* SrCaVTaO6 [Pmmm]: PET-OMat-S (machine-learned potential) (remark: doubtful: the cell and its end members may not have kept one structure) energy of mixing ΔE_mix (reference states: Sr2VTaO6 and Ca2VTaO6, both in space group P4/mmm) 0.915 meV per atom